Computed values

Compound; Space group; System; Functional; Remark; Result
As₂In₇P₂Sb₃; R3m; -; r²SCAN; -; "unit-cell edge length a 4.415 Å; unit-cell parameter c 75.86 Å; crystallographic density Dx 5.372 g/cm3; mean nearest-neighbour (NN) spacing 2.657 Å"
Pt₂Se₆Sn; R3̄; -; rVV10; doubtful: it relaxed to a cell whose proportions differ from the given one's by over 8%; "C33 29.34 GPa; C44 18.58 GPa; VRH Poisson's ratio 0.260"
CuSnTe2; R-3m; -; MACE-MPA-0 (machine-learned potential); -; bulk modulus B 48 GPa
ordered CdS₀.₂Te₀.₈; R3m; -0.8% uniaxial deformation along [11̄00]; HSE; -; "calculated Eg (direct) 1.112 eV; energy relative to the unstrained structure 0.282 meV/atom; uniaxial stress σ (positive in tension) -0.338 GPa"